Simulation summary

We ran r2SCAN+rVV10 with HSE06 band edges on the face-centered cubic Ag(111)/cubic ZnSe(111)A interface, fit 3 (remark: this method failed a lab check: a barrier's change between two metals on one substrate) and found that its Schottky barrier to the conduction band is 0.999 eV and its Schottky barrier to the valence band is 1.34 eV. Experiment gives Ag on ZnSe a Schottky barrier for electrons of 1.21 eV (300 K, n-type).
We ran r2SCAN+rVV10 on a cubic NiAl(110)/cubic SrTiO3(110) junction (remark: this method failed a lab check: work of separation) and found that its interfacial work of separation is 1.34 J/m2.
When Al2O3(0001) (corundum type) with a Ta(110) overlayer is calculated with r2SCAN+rVV10 (remark: this method failed a lab check: a work of adhesion's change between two substrates), the interfacial work of separation is 1.73 J/m2, the adhesion work (no more than twice the surface energy of the metal) is 1.73 J/m2 and the equilibrium contact angle is 113 °.
We ran r2SCAN+rVV10 on a cubic GaAs(110)/hexagonal WSe2(0001) junction and found that its interfacial work of separation is 0.253 J/m2, its minimum distance across the interface d_min is 3.50 Å and its interface dipole is 0.0210 eV.
When Fm-3m LiBr(110) on Fddd Sc2Se3(001) is calculated with r2SCAN+rVV10, the interfacial work of separation is 0.964 J/m2, the minimum distance across the interface d_min is 2.71 Å and the interface dipole is -0.0938 eV.
We ran r2SCAN+rVV10 on Pm-3m CoGa(110) on Fm-3m NaCl(100) and found that its minimum distance across the interface d_min is 2.56 Å and its interface dipole is 1.34 eV.
When Nb2PS in Pmm2 is calculated with r²SCAN, the D_calc is 6.53 g/cc, the formation energy ΔE_cp relative to the most competing phases is 26 meV/atom, the E_coh per atom is 5.94 eV per atom and the electronic density of states at the Fermi level N(E_F) is 0.50 per eV per atom.
We ran a dielectric-dependent hybrid + spin-orbit coupling on PbTiO3/CaSn0.75Ge0.25O3 on CaTiO3(001) (remark: this method failed a lab check: barrier for electrons) and found that its conduction band step from the first layer to the second layer is 0.791 eV.